## MgCd₂BeSSe₃ [Pm, #6]
DFT-PBEsol results
hole mass (harmonic mean over directions): 0.316 m_e
shear modulus (Hill average): 19.06 GPa
Young's modulus (Hill average): 51.24 GPa
Poisson's ratio (Hill average): 0.344
longitudinal speed of sound in a polycrystal: 4.162 km/s